Formula & Space group & Functional & Volume [Å³ per atom] \\
\hline
CaAl2ThO6 & Pmc2_1 & DFT-HSE06 & 10 \\